Calculated properties

According to PET-OMat-S+D3(BJ) (machine-learned potential), YVS₄ [P1̄] (at 2 GPa) has a mean atomic volume of 21.6 Å³/atom.